Calculated properties

Rb5Ca2As3 (I4/mmm, No. 139) by PET-MAD-S 1.6+D3(BJ) (machine-learned potential) -> single-crystal elastic constant C44 11.86 GPa, Poisson's ratio (Voigt–Reuss–Hill average) 0.235, longitudinal wave speed c_L in a polycrystal 3.468 km s⁻¹, transverse acoustic velocity v_T in polycrystalline form 2.041 km s⁻¹, Debye temperature from elastic wave velocities 205.3 K
FePdSn3Pb (C2, No. 5) by GGA-PBEsol -> D_calc 9.991 g/cm3, mean nearest-neighbor separation 2.802 Å, unit-cell parameter a 5.619 Å, unit-cell parameter b 9.182 Å, c-axis length 5.442 Å, lattice angle β of the conventional cell 120.8 °
Cd3SeTe2(100) surface (I-4m2, No. 119), 9.0 Å slab by GGA-PBEsol -> calculated E_g (direct) 1.275 eV
Te2GeO6 (P21/c), (010) surface, 6.9 Å film by GGA-PBEsol -> E_vac − E_VBM 6.7 eV